When Na on Ga's site in beta-Ga2O3 (space group C2/m) (on the Ga site with 6 O neighbours at a mean 2.00 Å, net spin 1 μB at charge -1 and 0 μB at charge -2) is calculated with HSE06 + one-dimensional multiphonon theory (remark: the carrier changes its orbital on the way; other routes probably dominate; such values missed their lab check badly, and real capture can be far faster), the electron-capture cross section of the -1 charge state at 300 K, direct multiphonon process is 1e-23 cm², the electron-capture cross section of the -1 charge state at 450 K, direct multiphonon process is 1.5e-22 cm², the electron capture coefficient C_n at 300 K by direct multiphonon capture, initial charge state -1 is 2.3e-16 cm³/s and the thermal activation energy of σ_n near 300 K, electron capture at q = -1 is 0.17 eV.

We ran r²SCAN + one-dimensional multiphonon theory with HSE06 coupling on In on Si's site next to interstitial O in diamond cubic Si (space group Fd-3m) (net spin 0 μB at charge +1 and 1 μB at charge 0) (remark: one charge would lose its carrier to a band; such values missed their lab check badly, and real capture can be far faster) and found that its direct nonradiative multiphonon hole capture cross section at T = 300 K, initial charge state 0 is 8.4e-17 cm².

We ran HISS + one-dimensional multiphonon theory with HSE06 coupling on the vacancy–Ga complex (V_{Zn}–Ga_{Zn}) in zinc oxide (total magnetic moment 2 μB for q = +1 and 1 μB for q = 0) (remark: from an extrapolated curve; near or past the s-wave limit, so it only shows fast capture; such values missed their lab check badly, and real capture can be far faster) and found that its direct nonradiative multiphonon hole capture cross section at T = 300 K, initial charge state 0 is 3.5e-14 cm².

When the H–Ti complex (H_{i}–Ti_{Hf}) in baddeleyite-type hafnium oxide (total magnetic moment 0 μB for q = -1 and 1 μB for q = -2, metastable configuration at q = -2) is calculated with DD-r²SCAN + one-dimensional multiphonon theory with HSE06 coupling (remark: one charge is never the lowest (negative U); the pair isn't bound at some charges; such values missed their lab check badly, and real capture can be far faster), the electron-capture cross section of the -1 charge state at 300 K, direct multiphonon process is 6.5e-18 cm².

When Rh on In's site in bixbyite In2O3 (space group Ia-3) (on the In site with 6 O neighbours at a mean 2.18 Å, net spin 1 μB at charge +1 and 0 μB at charge 0) is calculated with HSE06 + one-dimensional multiphonon theory (remark: other routes probably dominate; such values missed their lab check badly, and real capture can be far faster), the electron-capture cross section of the +1 charge state at 300 K, direct multiphonon process is 1e-16 cm², the electron-capture cross section of the +1 charge state at 150 K, direct multiphonon process is 1.4e-16 cm², the electron-capture cross section of the +1 charge state at 450 K, direct multiphonon process is 1e-16 cm², the electron capture coefficient C_n at 300 K by direct multiphonon capture, initial charge state +1 is 2.5e-09 cm³/s and the thermal activation energy of σ_n near 300 K, electron capture at q = +1 is 0.00 eV.

When the Zn–Li complex (Zn_{Ga}–Li_{Ga}) in gallium nitride (total magnetic moment 1 μB for q = -2 and 0 μB for q = -3) is calculated with HSE06 + one-dimensional multiphonon theory (remark: the pair isn't bound at some charges; other routes probably dominate; depends on where the coupling is taken; such values missed their lab check badly, and real capture can be far faster), the electron-capture cross section of the -2 charge state at 300 K, direct multiphonon process is 1.7e-20 cm², the electron-capture cross section of the -2 charge state at 150 K, direct multiphonon process is 1.6e-21 cm², the electron-capture cross section of the -2 charge state at 450 K, direct multiphonon process is 5.9e-20 cm², the electron capture coefficient C_n at 300 K by direct multiphonon capture, initial charge state -2 is 4.6e-13 cm³/s and the thermal activation energy of σ_n near 300 K, electron capture at q = -2 is 0.08 eV.

When the vacancy–Zn complex (V_{Ga}–Zn_{Ga}) in monoclinic IGZO (space group P2/m) (cation-ordered structure, total magnetic moment 2 μB for q = 0 and 1 μB for q = -1) is calculated with HSE06 + one-dimensional multiphonon theory (remark: the carrier changes its orbital on the way; one vibration describes it poorly; such values missed their lab check badly, and real capture can be far faster), the electron-capture cross section of the 0 charge state at 300 K, direct multiphonon process is 1.3e-16 cm², the electron-capture cross section of the 0 charge state at 150 K, direct multiphonon process is 1.3e-16 cm², the electron-capture cross section of the 0 charge state at 450 K, direct multiphonon process is 1.1e-16 cm², the electron capture coefficient C_n at 300 K by direct multiphonon capture, initial charge state 0 is 3e-09 cm³/s and the thermal activation energy of σ_n near 300 K, electron capture at q = 0 is 0.00 eV.

When the O–vacancy complex (O_{i}–V_{Si}) in 4H-silicon carbide (at the k site of the Si sublattice, magnetization 1 μB (charge state -1) and 0 μB (charge state -2), metastable geometry in charge state -1) is calculated with r²SCAN + one-dimensional multiphonon theory with HSE06 coupling (remark: the same atoms are lower as another defect; such values missed their lab check badly, and real capture can be far faster), the electron-capture cross section of the -1 charge state at 300 K, direct multiphonon process is 5.2e-17 cm².

When a F substitutional on O (F_{O}) in corundum (alumina) (total magnetic moment 0 μB for q = +1 and 1 μB for q = 0) is calculated with r²SCAN + one-dimensional multiphonon theory with HSE06 coupling (remark: one charge is never the lowest (negative U); one charge would lose its carrier to a band; from an extrapolated curve; other routes probably dominate; such values missed their lab check badly, and real capture can be far faster), the electron-capture cross section of the +1 charge state at 300 K, direct multiphonon process is 1.9e-21 cm².

When B on Si's site next to O on N's site in beta-Si3N4 (space group P63/m) (on the N site with 3 Si neighbours at a mean 1.73 Å, net spin 0 μB at charge 0 and 1 μB at charge -1) is calculated with HSE06 + one-dimensional multiphonon theory (remark: one charge is never the lowest (negative U); such values missed their lab check badly, and real capture can be far faster), the electron-capture cross section of the 0 charge state at 300 K, direct multiphonon process is 5.6e-17 cm², the electron-capture cross section of the 0 charge state at 150 K, direct multiphonon process is 2.3e-17 cm², the electron-capture cross section of the 0 charge state at 450 K, direct multiphonon process is 1.4e-16 cm², the electron capture coefficient C_n at 300 K by direct multiphonon capture, initial charge state 0 is 7.7e-10 cm³/s and the thermal activation energy of σ_n near 300 K, electron capture at q = 0 is 0.06 eV.

When Rh on Ga's site in zinc-blende GaAs (space group F-43m) (net spin 0 μB at charge +2 and 1 μB at charge +1) is calculated with DD-r²SCAN + one-dimensional multiphonon theory with HSE06 coupling (remark: such values missed their lab check badly, and real capture can be far faster), the direct nonradiative multiphonon hole capture cross section at T = 300 K, initial charge state +1 is 6.1e-16 cm².

We ran DD-r²SCAN + one-dimensional multiphonon theory with HSE06 coupling on Sc on Zr's site in monoclinic ZrO2 (space group P21/c) (net spin 2 μB at charge +1 and 1 μB at charge 0, in a metastable form at charge 0) (remark: the same atoms are lower as another defect; the carrier changes its orbital on the way; the host also self-traps holes; from an extrapolated curve; such values missed their lab check badly, and real capture can be far faster) and found that its direct nonradiative multiphonon hole capture cross section at T = 300 K, initial charge state 0 is 6.3e-15 cm².